Calculated properties

We ran PBEsol on a MgLaCu2(10-10) slab [P63/mmc, #194] (d_slab = 4.0 Å) and found that its work function is 2.85 eV.

We ran PBEsol on germanium on the gallium site (Ge_Ga) (next to 1 Au and 2 Ga) in Sc3Au2Ga4 [C2/m, #12] (1 in every 16 substituted) and found that its energy of substitution is 0.09 eV.

When Pt2CuIn [I4/mmm, #139] is calculated with PET-OMat-S (machine-learned potential), the atomic volume is 15.8 Å3/atom.

When a neutral P interstitial in CaGeP2O8 [C2/c] (48-atom cell) is calculated with HSE06 (remark: doubtful), the calculated largest spacing between adjacent energy levels near the Fermi level is 1.933 eV.

When a wurtzite-derived orthorhombic ZnSnN2(010) slab [Pna21, #33] (d_slab = 10.1 Å) is calculated with r2SCAN, the surface energy σ is 1.63 J/m^2.

We ran HSE06 on Ga4S4TeSe [Imm2, #44] and found that its ρ is 3.966 g/cc, its mean Te–neighbor distance (2 nearest neighbors) is 2.553 Å and its mean Se–neighbor distance (2 nearest neighbors) is 2.356 Å.

When HfTi3Ni4Si4 [P-43m, #215] is calculated with r2SCAN, the unit cell dimension a is 5.596 Å.

We ran WC on an YScCS(11-20) slab [R3m, #160] (d_slab = 7.1 Å) and found that its ionization energy is 3.18 eV.

We ran PBEsol on a (10-10) film of Sc3RhNi2Sn3 (roughly 13 angstroms thick, using the ordered phase's crystallographic axes) and found that its unit cell dimension a is 3.487 Å, its b lattice parameter is 7.254 Å, its average distance from each atom to its closest neighbor is 2.640 Å and its distance between the outermost atomic planes is 10.87 Å.

We ran r²SCAN+D3(BJ) on Sn substituting for Bi (site 3 of 4) in BiBr [P-1] (1 in 16) and found that its energy of substitution is 0.88 eV.

When silicon on the aluminum site (Si_Al) in MnAlF5 [Cmcm, #63] (1 in every 6 substituted) is calculated with r²SCAN+rVV10 (remark: doubtful: the moment doesn't fit the electron count, so bands are partly filled on this k-mesh), the calculated largest spacing between adjacent energy levels near the Fermi level is 3.196 eV and the calculated gap between the highest occupied and lowest unoccupied levels is 0.000 eV.

We ran MS-B86bl on Pd14BiPbAs4 [Cmmm, #65] and found that its atomic volume is 16.7 Å3/atom.

When Pt8PdCu2 [C2/m] is calculated with r2SCAN, the shortest nearest-neighbor distance is 2.653 Å.

When HfTa5Ag2 [P-4m2, #115] is calculated with HSE06 (remark: doubtful: it includes the strain energy of another functional's geometry), the formation enthalpy is 0.26 eV/atom.

We ran PBEsol on ZrTi2C3 [I4/mmm, #139] and found that its N(E) within ~0.4 eV of EF is 0.160 states/eV per atom.

When BaNi2Ga2 [I4/mmm, #139] is calculated with HSE06 (remark: doubtful: it includes the strain energy of another functional's geometry), the formation enthalpy is -0.24 eV/atom.

We ran OFR2 on AgPdPb8 [C222, #21] and found that its N(E) within ~0.4 eV of EF is 0.480 states/eV per atom.

When the (001) surface of Ti2NiAs [P21/m] (13.1 Å film) is calculated with SCAN+rVV10 (remark: doubtful: it includes the strain energy of another functional's geometry), the surface energy σ is 2.20 J/m^2.

We ran r2SCAN on a neutral copper monovacancy (V_Cu) (site 1 of 4) in Pt3Cu7 [P-1, #2] (30-atom cell, Pt-rich growth conditions) and found that its E_f is 1.15 eV.

We ran PBEsol on a LaZr2Sn(001) slab [Cmcm, #63] (d_slab = 8.8 Å) and found that its work function is 3.36 eV.

We ran HSE06 on Rh2Sn3Pb [Fmm2, #42] and found that its N(E) within ~0.4 eV of EF is 0.349 states/eV per atom and its mixing energy relative to RhSn2 and RhPb2 in the I4/mcm structure is 16.53 meV atom⁻¹.

When gallium on the molybdenum site (Ga_Mo) in A15 Mo3Ge (1 in every 24 substituted) is calculated with PBEsol, the N(E) within ~0.4 eV of EF is 0.519 states/eV per atom.

When Mg3CdHg4Se8 [C2] is calculated with PBEsol, the formation enthalpy is -0.57 eV/atom.

We ran PET-OMat-S (machine-learned potential) on arsenic on the silicon site (As_Si) in EuPt2Si2 [C2/m, #12] (1 in every 12 substituted) and found that its energy of substitution is 0.44 eV.

We ran LDA on a WAl(111) slab [Fd-3m, #227] (d_slab = 10.8 Å) (remark: doubtful: it includes the strain energy of another functional's geometry) and found that its surface energy σ is 2.33 J/m^2.

We ran rVV10 on the neutral fluorine interstitial (F_i) in TaW4S9Te [R3m, #160] (relative to the pure elements, supercell of 45 atoms) (remark: doubtful: the cells may differ in a second way, such as a distortion that only some of them made, so their differences needn't come from the stated change) and found that its E_f is -0.91 eV.

We ran r²SCAN+D3(BJ) on the neutral hydrogen interstitial (H_i) in Cs5Nb2S4Br9 [Immm, #71] (40 atoms/cell) and found that its total spin moment ms of the cell is 1 μ_B and its maximum spin magnetic moment on a single atom is 0.405 μ_B.

When arsenic on the sulfur site (As_S) in CdZn3S2Te2 [P-4m2, #115] (1 in every 8 substituted) is calculated with r²SCAN+SOC, the energy of substitution is 1.98 eV.

We ran r2SCAN on a sheet of HfSn2Se6 and found that its unit cell dimension a is 6.634 Å and its distance between the outermost atomic planes is 3.132 Å.

When Cd4I5Br3 [Pm, #6] is calculated with r²SCAN+D3(BJ), the hole eff. mass (directional harmonic avg.) is 0.879 m₀ and the mixing energy relative to CdBr2 and CdI2 in the R-3m structure is 7.574 meV atom⁻¹.

When a Sr2TeH2(100) slab [I4/mmm, #139] (d_slab = 12.3 Å) is calculated with r2SCAN, the electron affinity χ is 1.80 eV.

We ran LDA on a HfNbPd(100) slab [P4/nmm, #129] (d_slab = 5.1 Å) (remark: doubtful: it includes the strain energy of another functional's geometry) and found that its surface energy σ is 2.57 J/m^2.